With rev-vdW-DF2, we obtain for the AlH(CH3)2* → Al(CH3)2* + H* step on Al/Sc-terminated Al3Sc(111) carrying 2.5 preadsorbed acetylacetonate (acac) ligands per nm² (2.03 nm² cell, acac: acetylacetonate) (remark: this method missed its lab check on clean surfaces' barriers; the layer rearranges into a higher form than its reference, and a lower one may exist) an activation energy (Ea) relative to the adsorbed reactant state of 0.27 eV, a reverse barrier referenced to the products adsorbed separately of 0.92 eV and an ETS relative to the gas-phase reactant of -1.11 eV.
Calculations on hydroxylated monoclinic HfO2(001) (7.6 bridging OH per nm²) with adsorbed NO (coverage 0.95 per nm², intact) with rev-vdW-DF2//r2SCAN+rVV10 (remark: not checked against measurements) yield an E_slab+ads − E_slab − E_ads,free of -0.45 eV.
Calculations on interstitial F at the metastable form of the coincidence interface of Si-terminated NiSi2(111) with N-terminated TiN(111) (one solute atom per 0.88 nm², matched at 7:12 surface cells, rotated by 10.9°, TiN strained by -2.8% and -2.8%) with DFT-PBEsol (remark: the same calculation in r2SCAN missed its lab check; an idealized interface, with no sites tried inside the TiN; the clean interface may be only metastable; the fracture surfaces are metastable; the conductor would break within itself first) yield a Rice-Wang strengthening energy per solute atom (positive = strengthening, negative = embrittling), solute remaining on the TiN surface of -1.22 eV.
With PBEsol on HSE06 geometries, we obtain for an yttrium–zirconium defect pair (Y_Al–Zr_Al) in wurtzite aluminium nitride (charge -1, spin 1, about Cs symmetry, nucleus: Al with 4 N at 1.86 to 1.89 Å, 2.91 Å from the atom with the most spin, mean of 2 alike) (remark: sensitive to the k-mesh) a Voronoi atomic spin population ρ of 0.062 electrons.
Calculations on a surface Cu atom (bonded to 9 Cu, and to Ru of the adsorbate; level with the adsorbate-free surface's top heavy atom; one of 2 alike) beside intact adsorbed tricarbonyl(1,3-cyclohexadiene)ruthenium on bare (111)-oriented copper surface (coverage 1.14 per nm²) with r2SCAN on r2SCAN+rVV10 geometries (remark: partly dissociated, with a bond stretched by over 18%; at best metastable, as a reacted form is lower) yield an atoms-in-molecules (AIM) charge on Cu in the ground state of -0.01 e and a Bader charge of Cu with the core hole (hole charge included) of 0.50 e.
With transition-state theory on rev-vdW-DF2//r2SCAN+rVV10, we obtain for the reaction CCTBA → CO* + C11H10Co2O5* (dissociative adsorption) on clean (100) surface of TiN (1.16 nm² cell) (remark: r2SCAN+rVV10 missed its lab check on barriers) a log10 of the rate coefficient in s⁻¹ for crossing the barrier out of the adsorbed state at 100 °C of 3.7, a log10 of the rate coefficient in s⁻¹ for crossing the barrier out of the adsorbed state at 200 °C of 5.7, a log10 of the rate coefficient in s⁻¹ for crossing the barrier out of the adsorbed state at 300 °C of 7.1 and a log10 of the rate coefficient in s⁻¹ for crossing the barrier out of the adsorbed state at 400 °C of 8.0.
Calculations on Ta on Si's site in zinc-blende SiGe (F-43m) (an ordered alloy, charge -1, spin 1, about Td symmetry, nucleus: Si with 4 Ge at 2.40 Å, 6.8 Å from the atom with the most spin, mean of 12 alike) with hybrid DFT (HSE06) (remark: the isotropic part lacks core polarization) yield a Fermi-contact hyperfine coupling a for silicon-29 of -0.86 MHz and a b(²⁹Si) (A∥ = a + 2b) of -0.04 MHz.
With DFT (r2SCAN), we obtain for N on P's site next to P on In's site in zinc-blende InP (F-43m) (charge 0, C3v symmetry, local vibrational mode: the 7th highest of 7 found about its light atoms, shared by the defect's P and N, in a phonon gap) (remark: its lab check passed, but had no case like this; further local modes may be missing) a harmonic wavenumber of 205 cm^-1 and a harmonic LVM frequency (defect nitrogen as ¹⁵N instead of ¹⁴N) of 204 cm^-1.
Calculations on a substitutional zinc impurity at the gallium site (Zn_Ga) in beta-gallium sesquioxide (C2/m) (on the Ga site with 4 O neighbours at a mean 1.84 Å, net spin 1 μB at charge 0 and 0 μB at charge -1, in a metastable form at charge -1) with HISS + one-dimensional multiphonon theory with HSE06 coupling (remark: the host also self-traps holes; from an extrapolated curve; near or past the s-wave limit, so it only shows fast capture; such values missed their lab check badly, and real capture can be far faster) yield a hole trapping cross-section at 300 K, direct multiphonon mechanism, trap charge -1 before capture of 8.6e-14 cm².
Calculations on an O atom (bonded to 3 In and 1 Ga at 1.83 to 2.48 Å) in amorphous In-Ga-Zn-O (In:Ga:Zn = 1:4:1) (defect-free, quenched sample 4) with HSE06 on r2SCAN geometries (remark: such values missed their lab check; a learned potential made the glass) yield an oxygen-17 quadrupolar coupling C_Q of -2.65 MHz.
With r2SCAN+rVV10, we obtain for the etch step *Zr + *OH + HI(g) → *Zr-I + H2O(g) (HI turning OH into H2O) on hydroxylated m-ZrO2(001) with 7.5 bridging OH per nm² (1.07 nm² cell) a bond length d_Zr–I in the product for the bond formed in the reaction of 3.02 Å.
With PBEsol on HSE06 geometries, we obtain for a lanthanum–vacancy defect pair (La_Al–V_O) in alpha-aluminum(III) oxide (R-3c) (charge +1, spin 1/2, about C1 symmetry, nucleus: O with 4 Al at 1.81 to 1.98 Å, 1.81 Å from the atom with the most spin) an isotropic hyperfine parameter a for ¹⁷O of -18.6 MHz, an anisotropic ¹⁷O hyperfine coupling constant b (A∥ = a + 2b) of -3.37 MHz, a ¹⁷O quadrupolar coupling constant CQ of 2.27 MHz and a Voronoi atomic spin population ρ of 0.026 electrons.
With DD-RSH-CAM, we obtain for the chlorine interstitial (Cl_i) in cubic cadmium(II) telluride a distance between Cl and its nearest neighbor Cd in the +1 charge state of 2.57 Å.
Calculations on CH2C* dissociation into CH2* and C* on the Al/Co-terminated CoAl(110) surface with r2SCAN+rVV10//rev-vdW-DF2 (remark: not checked against measurements; the slab's lower magnetic state isn't used) yield a reaction energy relative to isolated adsorbed species, without coadsorbate interactions of 0.40 eV.
Calculations on a Ga atom (bonded to 5 O; 2.85 Å from the defect) at an O vacancy holding two H (charge +2; as one H on metal and a hydroxyl; the missing O was bonded to 2 Ga and 1 Zn; nearest metals Ga at 1.8 Å, Zn at 1.9 Å, Ga at 2.8 Å, Ga at 3.2 Å and In at 3.5 Å) in amorphous In-Ga-Zn-O (In:Ga:Zn = 10:1:1) with HSE06 on r2SCAN geometries (remark: such values missed their lab check; a learned potential made the glass) yield a gallium-71 quadrupolar coupling C_Q of 24.3 MHz.
Calculations on a 5-atom Ag cluster on the β-Si3N4(10-10) surface terminated by 4.5 NH2 and 4.5 NH per nm² (unreacted with the surface) with rev-vdW-DF2 (remark: the same calculation in r2SCAN+rVV10 missed its lab check) yield a heaped or upright minus flat-lying energy difference of 0.09 eV.
With B3LYP-D4/C-PCM, we obtain for the third transition state in the aqueous cleavage of the Si-O bond of Si(OH)F2-OH by HF2⁻ (3 further explicit waters, etchant at 1 mol/L, associative path; at this point: Si-O breaks) a r(Si–O_leaving) of 2.827 Å and an unsigned wavenumber of the imaginary mode of 52 cm^-1.
Calculations on an O atom (bonded to 3 Ga; 2.95 Å from the defect) at interstitial H (charge -1; as a hydroxyl; nearest metals Ga at 2.4 Å, Ga at 2.6 Å, In at 2.7 Å, Ga at 2.9 Å and In at 2.9 Å) in amorphous indium-gallium oxide (1:2 In:Ga) with HSE06 on r2SCAN geometries (remark: such values missed their lab check; a learned potential made the glass; metals trap two of the electrons, and in HSE06 such forms are almost never as stable as charge +1; includes a lasting rearrangement of the glass) yield an oxygen-17 quadrupolar coupling C_Q of 5.36 MHz.
Calculations on the decomposition of surface-bound CH3CH2OH to surface-bound CH2CH2OH and H on Ru(0001) with 5.9 coadsorbed Cl atoms per nm² (1.02 nm² cell) with harmonic transition-state theory on RPBE//rev-vdW-DF2 (remark: the barrier may be too high, as the path starts above the reactants' lowest state) yield a log10 k_fwd (s⁻¹) at 200 °C of -0.7, a log10 k_fwd (s⁻¹) at 300 °C of 1.4, a log10 k_fwd (s⁻¹) at 400 °C of 2.9 and a log10 of the site-normalized backward rate constant in s⁻¹ at unit coverages, 300 °C of 8.7.
With rev-vdW-DF2, we obtain for the band of the symmetric Si-Cl stretch of Cl bonded to Si (one mode per cell) at the reacting site after the step O-H* + Si(nPr)Cl3 → O-SiCl3* + C3H8 on alpha-cristobalite SiO2 (101) surface carrying 4.9 × 10¹⁴ single silanols/cm² (1.6 nm² cell) (remark: the product may have lower forms) a mean bond length ⟨r⟩ of the stretching bonds of 2.039 Å.
With optB88-vdW//rev-vdW-DF2, we obtain for O atom adsorbed on Rh(111) at a CHC precoverage of 3.0 nm⁻² (1.01 nm² cell) (remark: the same calculation in rev-vdW-DF2 missed its lab check on clean surfaces) an E_f (vs. H2O(g), H2(g)) of 0.31 eV and an adsorption energy penalty vs. the clean surface (positive = weaker binding) of 0.15 eV.
With r2SCAN+rVV10, we obtain for an Al atom (in CH3AlCl2; bonded to C and 2 Cl, and to 2 Si and 2 Ti of the surface) of reacted AlMeCl2 (inserted into a surface bond) on TiSi2(001) (Strukturbericht C54, clean surface) (coverage 0.64 per nm²) (remark: the thin slab distorts; the surface is metastable, as it has a lower form; other products may be lower) a longest Al–Ti bond length to the surface of 3.10 Å and a Δz above the uppermost heavy atom of the adsorbate-free surface of 1.3 Å.
With ωB97M-V/SMD//B3LYP-D4, we obtain for aqueous Si-O scission with HF2⁻ as the etching species (SiH(GeH3)2-OH cluster for SiGe) (3 further explicit waters, etchant at 1 mol/L, associative path) (remark: this method missed its lab check) a Gibbs energy of activation at 25 °C taken as the largest increase from the reactants or any preceding minimum of 52.2 kJ mol⁻¹, a per-bond log10 TST rate (rate in s⁻¹) for 1 M etchant at T = 25 °C of 3.7 and an Eyring log(k2/M⁻¹ s⁻¹) per bond at 25 °C and infinite dilution of 3.7.
Calculations on a substitutional iridium impurity at the zinc site (Ir_Zn) in wurtzite zinc monoxide (charge +1, spin 1, about Cs symmetry, nucleus: Ir with 5 O at 2.01 to 2.14 Å, part of the defect and with the most spin) with r2SCAN on HSE06 geometries yield a Voronoi atomic spin population ρ of 1.355 electrons.
Calculations on intergranular molybdenum diffusion along the Σ3(111)[1-10] symmetrical tilt boundary in fcc iridium with DFT-PBEsol (remark: the same calculation in r2SCAN missed its lab check) yield an energy difference between substitutional Mo and the most stable state of Mo there of 0.00 eV and a ΔE(Mo_Ir–V_Ir) vs. the lowest-energy Mo configuration there of 1.42 eV.
Calculations on a substitutional strontium impurity at the hafnium site (Sr_Hf) in hafnium zirconate (HfZrO4) (Pc) (net spin 1 μB at charge -1 and 0 μB at charge -2) with hybrid DFT (HSE06) (remark: one charge is never the lowest (negative U); such barriers missed their lab check, and real ones can be far lower) yield a classical barrier to electron trapping by the defect in charge state -1, from configuration-coordinate curves of 1.12 eV.
With PBE0-D3(BJ)//ωB97X-D3(BJ), we obtain for the gas-phase oxidative addition Rh(CH2CHCH2)(CO)2 + HF → RhH(CH2CHCH2)F(CO)2 (remark: the same calculation in ωB97M-V missed its lab check on activation energies) an enthalpy of activation at 298 K (singlet pathway, from separated reactants) of 152.7 kJ mol⁻¹.
With PW6B95-D3(BJ)//ωB97X-D3(BJ), we obtain for the reactant complex of the gas-phase ligand exchange YCl3 + SiH(CH3)3 → YHCl2 + SiCl(CH3)3 (singlet) (remark: not checked against measurements) an enthalpy at 298 K with respect to the infinitely separated reactants of -67.5 kJ mol⁻¹.
With optB88-vdW//rev-vdW-DF2, we obtain for the reaction Co(tmeda)Cl2(g) + 2/3 Al(CH3)3(g) → Co(s) + 2/3 AlCl3(g) + CH3N(CH3)CHCHN(CH3)CH3(g) + 2 CH4(g) (tmeda: tetramethylethylenediamine) (remark: this method missed its lab check, putting depositions too far uphill) a reaction energy (electronic) of -1.48 eV, a free energy of reaction, ΔGr, at 200 °C and a partial pressure of 1 bar for each gas of -2.77 eV, a free energy of reaction, ΔGr, at 300 °C and a partial pressure of 1 bar for each gas of -3.01 eV and a free energy of reaction, ΔGr, at 400 °C and a partial pressure of 1 bar for each gas of -3.25 eV.
With DFT-PBEsol, we obtain for randomly placed Ti atoms on Zr sites in ZrN (Fm-3m) (2.9 per 100 lattice sites, or 6% of the Zr sites) a root mean square deviation (RMSD) of atomic positions from the lattice sites of 0.03 Å and a greatest principal strain in any simulation cell with respect to the perfect crystal of equal volume, uncertain by ≤2 points of 0.3 %.
Calculations on an As vacancy with added 2 H near the interface of Al2O3 on cation-terminated In0.5Ga0.5As(001) (2.0 Å into the In0.5Ga0.5As from interface 1, the upper cation-terminated (001) face of In0.5Ga0.5As against Al2O3) with hybrid DFT (HSE06) (remark: one site in one model; the passivant doesn't stay bonded at the defect; its depth differs with its charge) yield a total spin magnetic moment (q = +3) of 0.00 Bohr magnetons.
Calculations on the iodine interstitial (I_i) in nickel (Ni) (Fm-3m) (ferromagnetic, another low site, I takes a site of Ni and pushes that atom out, I next to 13 Ni, host Ni displaced off the lattice sites, 0.00 Å from the nearest ideal Ni site) with RPBE yield a ħω_min of the three I normal modes (frozen host) of 13 meV, an energy quantum of the second-highest of the three localised iodine vibrations with the host held fixed of 14 meV and an energy of the highest of the three local vibrational modes of I in a frozen host lattice of 14 meV.